1. SbPSe3 [Pnma]: r2SCAN+rVV10 volume 24.9 Å3/atom